Calculated properties

Task: estimate the PBE0-D3(BJ)/SMD//B3LYP-D4 result for In–P hydrolysis (cluster: InCl2(H2O)-PH2, model for: InP, reagent and solvent: water) (pure-water hydrolysis, 3 explicit water molecules added) (remark: this method missed its lab check; includes the metal's uptake of water; the metal may hold too few waters).
Answer: Gibbs free energy of the reactant complex relative to the separated reactants at 25 °C -0.7 kJ/mol, Gibbs free energy of the first transition state (H transfer) relative to the separated reactants at 25 °C 66.2 kJ/mol, G_rel of the intermediate (bond retained, no new ligand but H₂O on the metal, T = 25 °C, isolated reactants as zero) 38.0 kJ/mol, G(TS2) − G(separated reactants) for the In–P bond-breaking step at 25 °C 52.4 kJ/mol and relative Gibbs energy of the post-reaction complex (25 °C, separated reactants as zero) 44.5 kJ/mol

Task: estimate the r2SCAN-D4/SMD//B3LYP-D4 result for the breaking of the Ge-Si bond in a cluster model of SiGe, Ge(SiH3)3-SiH3, on reaction with HF in the aqueous phase (3 extra explicit H2O, [etchant] = 1 M, direct route, no adduct) (remark: this method missed its lab check).
Answer: Gibbs free energy of the reactant complex relative to the separated reactants at 25 °C 32.1 kJ/mol, relative Gibbs energy of the TS at 25 °C (Ge-F formation, Ge-Si cleavage and 4 H transfers, separated reactants = 0) 198.5 kJ/mol and relative Gibbs energy of the post-reaction complex (25 °C, separated reactants as zero) 52.2 kJ/mol

Q: What does LC-ωPBE-D3(BJ)/SMD//B3LYP-D4 give for the aqueous Si-Si cleavage reaction between HF and the SiH2(OH)-SiH(SiH3)2 cluster model of silicon (3 additional explicit water molecules, 1 M etchant, associative mechanism) (remark: this method missed its lab check)?
A: The Gibbs free energy of the reactant complex relative to the separated reactants at 25 °C is 19.9 kJ/mol, the Gibbs free energy of the first transition state (Si-F bond formation and H transfer) relative to the separated reactants at 25 °C is 58.6 kJ/mol, the Gibbs energy change from the separated reactants to the first intermediate (adduct) at 25 °C is 51.6 kJ/mol, the ΔG‡ of TS2 (Si–Si scission, 25 °C) measured from the separated reactants is 88.8 kJ/mol, the relative Gibbs energy ΔG of INT2 (bond cleaved, incoming group bound to the central atom, 25 °C, separated reactants as zero) is 73.0 kJ/mol and the free energy at 25 °C of the third activated complex (3 hydrogen transfers) with the separated reactants taken as zero is 76.9 kJ/mol.

Q: What does ωB97M-V/SMD//B3LYP-D4 give for the aqueous cleavage of the Hf-O bond of HfF3-OSi(OH)3 (a cluster model of a silicate of Hf) by HF (3 further explicit waters, etchant at 1 mol/L, a path on which the metal first binds the new group) (remark: this method missed its lab check; includes the metal's uptake of water; the metal may hold too few waters; forms with a further bridge, which can be much lower, were left out)?
A: The Gibbs free energy of the reactant complex relative to the separated reactants at 25 °C is -79.9 kJ/mol, the ΔG_TS1 relative to the sum of the isolated reactants (Hf–F bond making, T = 25 °C) is -43.7 kJ/mol, the relative free energy ΔG of IM1 at 25 °C (bond still intact, new ligand other than water at the metal centre, separated reactants taken as zero) is -44.4 kJ/mol, the ΔG(IM2) relative to isolated reactants (bond unbroken, new metal-bound group other than H₂O, T = 25 °C) is -82.1 kJ/mol, the Gibbs free energy at 25 °C of the 3rd intermediate (bond uncleaved, newly coordinated non-aqua ligand on the metal) minus that of the isolated reactants is -92.7 kJ/mol and the G(TS4) − G(separated reactants) for Hf-O cleavage at 25 °C is -72.2 kJ/mol.

Q: What does r2SCAN-D4/SMD//B3LYP-D4 give for the wet chemical oxidation of the Ga-As bond in GaAs (cluster model Ga(OH)2(H2O)-AsH2) by aqueous H2O2 (reactants plus 3 explicit H2O, etchant conc. 1 M, multistep oxidative route) (remark: this method missed its lab check; includes the metal's uptake of water; the metal may hold too few waters)?
A: The Gibbs free energy of the reactant complex relative to the separated reactants at 25 °C is -16.0 kJ/mol, the Gibbs energy of the first transition state relative to the separated reactants (As-O forms, O-O breaks and 2 H transfers, 25 °C) is 47.5 kJ/mol, the Gibbs energy of the first intermediate relative to the separated reactants (with the bond whole and no new group other than water on the metal after the oxidant has split, 25 °C) is -263.1 kJ/mol, the ΔG(TS2, 2 H transfers) vs. separated reactants at 25 °C is -267.1 kJ/mol, the Gibbs energy of the second intermediate relative to the separated reactants (with the bond whole and no new group other than water on the metal after the oxidant has split, 25 °C) is -279.9 kJ/mol and the Gibbs energy of the third transition state relative to the separated reactants (Ga-O forms and Ga-As breaks, 25 °C) is -256.6 kJ/mol.

Q: What does r2SCAN-D4/SMD//B3LYP-D4 give for the aqueous cleavage of the Si-O bond of Si(OH)2-O in the ring Si(OH)2O(SiH2O)4 (a cluster model of SiO2) by H3PO4 (3 further explicit waters, etchant at 1 mol/L, associative path) (remark: this method missed its lab check)?
A: The Gibbs free energy of the reactant complex relative to the separated reactants at 25 °C is 0.9 kJ/mol, the Gibbs energy change from the separated reactants to the first intermediate (adduct) at 25 °C is 44.3 kJ/mol, the Gibbs energy ΔG of transition state 2 (transfer of hydrogen) relative to the infinitely separated reactants at 25 °C is 58.0 kJ/mol, the Gibbs energy ΔG of the 2nd intermediate (addition complex) relative to the infinitely separated reactants at 25 °C is 57.5 kJ/mol, the free energy at 25 °C of the third activated complex (cleavage of the Si-O bond) with the separated reactants taken as zero is 61.3 kJ/mol and the relative Gibbs energy of the post-reaction complex (25 °C, separated reactants as zero) is 13.1 kJ/mol.

Task: estimate the ωB97M-V/C-PCM//B3LYP-D4 result for the aqueous hydrolysis of the Si-N bond of Si(OH)3-NH2 (Si3N4 cluster model) assisted by F⁻ (3 additional explicit water molecules, 1 M etchant, associative mechanism) (remark: this method missed its lab check).
Answer: Gibbs free energy of the reactant complex relative to the separated reactants at 25 °C 6.2 kJ/mol, ΔG_TS1 relative to the sum of the isolated reactants (Si–O bond making, T = 25 °C) 54.2 kJ/mol, free energy of the adduct intermediate relative to the isolated reactants at 25 °C 50.1 kJ/mol, G(TS2) − G(separated reactants) for Si–N bond breaking with H transfer at 25 °C 57.0 kJ/mol and relative Gibbs energy of the post-reaction complex (25 °C, separated reactants as zero) -38.7 kJ/mol

Task: estimate the DLPNO-CCSD(T)/CBS//B3LYP-D4 plus ωB97M-V/SMD solvation result for the aqueous cleavage of the B-O bond of B(OH)2-OB(OH)2 (a cluster model of B2O3) by HF2⁻ (3 further explicit waters, etchant at 1 mol/L, associative path) (remark: this method missed its lab check).
Answer: Gibbs free energy of the reactant complex relative to the separated reactants at 25 °C 9.7 kJ/mol, Gibbs free energy of the first transition state (B-F bond formation and H transfer) relative to the separated reactants at 25 °C 57.5 kJ/mol, free energy of the adduct intermediate relative to the isolated reactants at 25 °C 14.9 kJ/mol, G(TS2) − G(separated reactants) for B–O bond breaking with H transfer at 25 °C 42.1 kJ/mol and relative Gibbs energy of the post-reaction complex (25 °C, separated reactants as zero) -11.8 kJ/mol

Task: estimate the ωB97M-V/C-PCM//B3LYP-D4 result for the aqueous cleavage of the Si-N bond of Si(NH2)2(OH)-NHSiH3 (a cluster model of silicon nitride) by HCl (3 further explicit waters, etchant at 1 mol/L, its parts already together, associative path) (remark: this method missed its lab check).
Answer: Gibbs free energy of the reactant complex relative to the separated reactants at 25 °C -38.8 kJ/mol, G(TS1) − ΣG(isolated reactants) at 25 °C (Si–O bond formation and 3 H transfers) 27.4 kJ/mol, Gibbs energy change from the separated reactants to the first intermediate (adduct) at 25 °C -87.4 kJ/mol, ΔG(TS2, 3 H transfers) vs. separated reactants at 25 °C 5.8 kJ/mol, Gibbs energy ΔG of the 2nd intermediate (addition complex) relative to the infinitely separated reactants at 25 °C -57.8 kJ/mol and Gibbs free energy of TS3 (Si-Cl bond formation) relative to the separated reactants at 25 °C 21.3 kJ/mol

Task: estimate the ωB97M-V/C-PCM//B3LYP-D4 result for the oxidation of the Si–Ge bond in the SiGe cluster model SiH2(GeH3)-GeH3 by ClO⁻ in water (reactants plus 3 explicit H2O, etchant conc. 1 M, multistep oxidative route) (remark: this method missed its lab check).
Answer: Gibbs free energy of the reactant complex relative to the separated reactants at 25 °C 43.0 kJ/mol, ΔG_TS1 relative to the sum of the isolated reactants (Si–O bond making, T = 25 °C) 43.3 kJ/mol, free energy of the adduct intermediate relative to the isolated reactants at 25 °C 37.1 kJ/mol, Gibbs energy of the second transition state relative to the separated reactants (Ge-O forms, Si-Ge breaks and O-Cl breaks, 25 °C) 55.0 kJ/mol and relative Gibbs energy of the post-reaction complex (25 °C, separated reactants as zero) -369.3 kJ/mol

Q: What does PBE0-D3(BJ)/SMD//B3LYP-D4 give for wet-chemical oxidation by aqueous HO2⁻ of the Ge-H bond in Ge(GeH3)2(OH)-H (cluster model for germanium) (3 additional explicit water molecules, 1 M etchant, single-step oxidation) (remark: this method missed its lab check)?
A: The Gibbs free energy of the reactant complex relative to the separated reactants at 25 °C is 8.1 kJ/mol, the G(TS) − G(separated reactants) at 25 °C for the step that forms Ge–O and H–O, breaks Ge–H and O–O and transfers 2 H is 99.6 kJ/mol and the relative Gibbs energy of the post-reaction complex (25 °C, separated reactants as zero) is -359.6 kJ/mol.

Task: estimate the r2SCAN-D4/SMD//B3LYP-D4 result for the aqueous cleavage of the Si-O bond of Si(C3H7)(OH)2-OSiH3 (a cluster model of a low-k film or a silane's monolayer) by acid hydrolysis with H3O⁺ (3 further explicit waters, etchant at 1 mol/L, associative path) (remark: this method missed its lab check; probably too high, as the hydronium must stay beside the bond).
Answer: Gibbs free energy of the reactant complex relative to the separated reactants at 25 °C 25.2 kJ/mol, free energy of the adduct intermediate relative to the isolated reactants at 25 °C 88.9 kJ/mol, G(TS2) − G(separated reactants) for Si–O bond breaking with H transfer at 25 °C 85.4 kJ/mol and relative Gibbs energy of the post-reaction complex (25 °C, separated reactants as zero) 44.6 kJ/mol